Ge-doped Si(001) with −4% applied strain in Te ambient (Δμ_Te = −0.35 eV) / r2SCAN meta-GGA / surface energy (E$_{surf}$) 0.614 J m⁻² / distance in μ from phase coexistence 0.72 eV / segregation energy E$_{seg}$ -0.0114 eV
Cs$_{2}$Ge$_{2}$O$_{3}$ in No. 199 / r2SCAN+rVV10 / average volume per atom 22 Å³ per atom